First-principles data

ordered MgTe0.75S0.25 (space group Pmn2_1), Li atom occupying a Mg lattice site, site 4b at 0.23 0.68 0.0 / DD-RSH-CAM (remark: further charges may be stable) / (0/-1) CTL above the VBM 0.93 eV / (0/-1) CTL below the CBM 3.10 eV
ordered Ga0.75Al0.25N (space group Cm), N vacancy, site 2a at 0.44 0 0.77 / DD-RSH-CAM / (0/-1) CTL above the VBM 3.99 eV / (0/-1) CTL below the CBM 0.27 eV
baddeleyite-type TiO2 (space group P2_1/c), C atom occupying an O lattice site, site 4e at 0.05 0.74 0.54 / r2SCAN with HSE06 band edges / spectral width of the emission at room temperature (h⁺ capture, initial q = -2) 0.51 eV
CuZn2InSe4 (space group I-42m), F on Se's site / r2SCAN with HSE06 band edges / (+1/-1) CTL above the VBM 1.13 eV / (+1/-1) CTL below the CBM 0.30 eV
BiBrCl4 (space group C2/c) / r2SCAN+rVV10 / average volume per atom 32.0 Å³ per atom
LaYO3 (lanthanum yttrium oxide) (space group Ibca), (111) face, top layer 2 O, then O, from the bulk band edges / DFT-HSE06 / ionization energy 6.21 eV
cubic In2O3, O vacancy paired with a Mg atom occupying an In lattice site / DFT-r2SCAN / E_rel (lowest found at r = 4.78 Å, q = +1, zero at the nearest pair) 0.50 eV / E_rel (lowest found at r = 4.98 Å, q = +1, zero at the nearest pair) 0.39 eV
wolframite-type ScTaO4, Ti atom occupying a Ta lattice site / r2SCAN with HSE06 band edges (remark: further charges may be stable) / emission FWHM at room temperature for electron capture in charge state 0 0.70 eV